Calculated properties

With optB88-vdW//rev-vdW-DF2, we obtain for NH₂/HfN(100), Hf/N-terminated surface (slab area 1.03 × 10⁻¹⁴ cm² per cell) (remark: not checked against measurements; lies above a mixture of thinner and denser layers in rev-vdW-DF2; the program warned about an electronic state) an average formation energy per adsorbate at a coverage of 3.9 nm⁻², relative to gas-phase NH₃ and H₂ of -1.34 eV and an average formation energy per adsorbate at a coverage of 5.8 nm⁻², relative to gas-phase NH₃ and H₂ of -1.37 eV.

Calculations on Rh-covered RhAl(110) surface with Al/Rh termination (atomic Rh adlayer) (slab area 1.01 × 10⁻¹⁴ cm² per cell) with optB88-vdW//rev-vdW-DF2 (remark: not checked against measurements; lies above a mixture of thinner and denser layers in rev-vdW-DF2) yield an adlayer formation energy per adsorbate at 4.0/nm², with bulk Rh as the reference state of 0.77 eV, an adlayer formation energy per adsorbate at 5.9/nm², with bulk Rh as the reference state of 0.73 eV, an adlayer formation energy per adsorbate at 7.9/nm², with bulk Rh as the reference state of 0.58 eV, an adlayer formation energy per adsorbate at 9.9/nm², with bulk Rh as the reference state of 0.49 eV, an adlayer formation energy per adsorbate at 11.9/nm², with bulk Rh as the reference state of 0.40 eV and an adlayer formation energy per adsorbate at 13.8/nm², with bulk Rh as the reference state of 0.31 eV.

Calculations on Rh(111) slab with a CH adsorbate layer (slab area 1.01 × 10⁻¹⁴ cm² per cell) with r2SCAN+rVV10//rev-vdW-DF2 (remark: the slab's lower magnetic state isn't used) yield an average formation energy per adsorbate at a coverage of 13.9 nm⁻², relative to gas-phase CH₄ and H₂ of 1.24 eV and an average formation energy per adsorbate at a coverage of 15.9 nm⁻², relative to gas-phase CH₄ and H₂ of 1.40 eV.

With optB88-vdW//rev-vdW-DF2, we obtain for a layer of F adatoms on Si-terminated RhSi (011) (MnP-type, axes b < a < c) (slab area 1.58 × 10⁻¹⁴ cm² per cell) (remark: not checked against measurements; the surface itself rearranges; may be far too high, as forms that rebuild the surface were set aside) a mean reaction energy per adsorbate for forming the adlayer from F₂(g), at 12.6 nm⁻² of -3.69 eV, a mean reaction energy per adsorbate for forming the adlayer from F₂(g), at 17.7 nm⁻² of -3.46 eV and a mean reaction energy per adsorbate for forming the adlayer from F₂(g), at 18.9 nm⁻² of -3.40 eV.